| Crystal | Space group | Method | Result |
|---|---|---|---|
| Sc3As2Te | I4/mmm | DFT-r2SCAN | interband part of Im ε(ω) at a photon energy of 3 eV 11; interband part of Im ε(ω) at a photon energy of 5 eV 7.7 |
| Zn8Mg3Ba3 | Immm | DFT-r2SCAN | interband part of Im ε(ω) at a photon energy of 0.5 eV 108; interband part of Im ε(ω) at a photon energy of 0.75 eV 69; interband part of Im ε(ω) at a photon energy of 1 eV 41; interband part of Im ε(ω) at a photon energy of 1.25 eV 37; interband part of Im ε(ω) at a photon energy of 1.5 eV 28; interband part of Im ε(ω) at a photon energy of 2 eV 17 |
| W5Ti | Cmmm | DFT-r2SCAN | interband part of Im ε(ω) at a photon energy of 3 eV 19; interband part of Im ε(ω) at a photon energy of 5 eV 20 |
| La6SbTe3S2 | C2/m | r²SCAN+rVV10 | interband part of Im ε(ω) at a photon energy of 0.5 eV 35; interband part of Im ε(ω) at a photon energy of 0.75 eV 33; interband part of Im ε(ω) at a photon energy of 1 eV 14; interband part of Im ε(ω) at a photon energy of 1.25 eV 5.9; interband part of Im ε(ω) at a photon energy of 1.5 eV 3.4; interband part of Im ε(ω) at a photon energy of 2 eV 2.7 |
| Sn7Zr10 | P-31m | DFT-r2SCAN | interband part of Im ε(ω) at a photon energy of 0.5 eV 58; interband part of Im ε(ω) at a photon energy of 0.75 eV 27; interband part of Im ε(ω) at a photon energy of 1 eV 25; interband part of Im ε(ω) at a photon energy of 1.25 eV 23; interband part of Im ε(ω) at a photon energy of 1.5 eV 22; interband part of Im ε(ω) at a photon energy of 2 eV 16 |
| Sc3Te4 | Pbam | r²SCAN+rVV10 | interband part of Im ε(ω) at a photon energy of 3 eV 8.5; interband part of Im ε(ω) at a photon energy of 5 eV 7.6 |
| RhCoTa4 | P4/mcc | DFT-r2SCAN | interband part of Im ε(ω) at a photon energy of 3 eV 19; interband part of Im ε(ω) at a photon energy of 5 eV 13 |
| Ti5TaFe4 | P4/mmm | DFT-r2SCAN | interband part of Im ε(ω) at a photon energy of 3 eV 30; interband part of Im ε(ω) at a photon energy of 5 eV 11 |
| TiRh4Zn3 | P4/mmm | DFT-r2SCAN | interband part of Im ε(ω) at a photon energy of 0.5 eV 29; interband part of Im ε(ω) at a photon energy of 0.75 eV 38; interband part of Im ε(ω) at a photon energy of 1 eV 25; interband part of Im ε(ω) at a photon energy of 1.25 eV 23; interband part of Im ε(ω) at a photon energy of 1.5 eV 22; interband part of Im ε(ω) at a photon energy of 2 eV 24 |
| TiTe3 (titanium tritelluride) | Cmcm | r²SCAN+rVV10 | interband part of Im ε(ω) at a photon energy of 3 eV 17; interband part of Im ε(ω) at a photon energy of 5 eV 5.0 |
| RhCaSb | Pnma | DFT-r2SCAN | interband part of Im ε(ω) at a photon energy of 0.5 eV 67; interband part of Im ε(ω) at a photon energy of 0.75 eV 38; interband part of Im ε(ω) at a photon energy of 1 eV 23; interband part of Im ε(ω) at a photon energy of 1.25 eV 15; interband part of Im ε(ω) at a photon energy of 1.5 eV 8.6; interband part of Im ε(ω) at a photon energy of 2 eV 6.8 |
| Pt9Mg2Sb | P4/mmm | DFT-r2SCAN | interband part of Im ε(ω) at a photon energy of 0.5 eV 57; interband part of Im ε(ω) at a photon energy of 0.75 eV 29; interband part of Im ε(ω) at a photon energy of 1 eV 34; interband part of Im ε(ω) at a photon energy of 1.25 eV 34; interband part of Im ε(ω) at a photon energy of 1.5 eV 39; interband part of Im ε(ω) at a photon energy of 2 eV 38 |
| Sc6CoSb2 | P-62m | DFT-r2SCAN | interband part of Im ε(ω) at a photon energy of 0.5 eV 41; interband part of Im ε(ω) at a photon energy of 0.75 eV 28; interband part of Im ε(ω) at a photon energy of 1 eV 25; interband part of Im ε(ω) at a photon energy of 1.25 eV 23; interband part of Im ε(ω) at a photon energy of 1.5 eV 21; interband part of Im ε(ω) at a photon energy of 2 eV 15 |
| AlZnCu4TiSc | P4/mmm | DFT-r2SCAN | interband part of Im ε(ω) at a photon energy of 0.5 eV 35; interband part of Im ε(ω) at a photon energy of 0.75 eV 35; interband part of Im ε(ω) at a photon energy of 1 eV 36; interband part of Im ε(ω) at a photon energy of 1.25 eV 29; interband part of Im ε(ω) at a photon energy of 1.5 eV 20; interband part of Im ε(ω) at a photon energy of 2 eV 12 |
| PdAg5Zn6 | Immm | DFT-r2SCAN | interband part of Im ε(ω) at a photon energy of 3 eV 8.9; interband part of Im ε(ω) at a photon energy of 5 eV 3.9 |
| In8Ni3La3 | C2/m | DFT-r2SCAN | interband part of Im ε(ω) at a photon energy of 0.5 eV 79; interband part of Im ε(ω) at a photon energy of 0.75 eV 44; interband part of Im ε(ω) at a photon energy of 1 eV 34; interband part of Im ε(ω) at a photon energy of 1.25 eV 32; interband part of Im ε(ω) at a photon energy of 1.5 eV 28; interband part of Im ε(ω) at a photon energy of 2 eV 22 |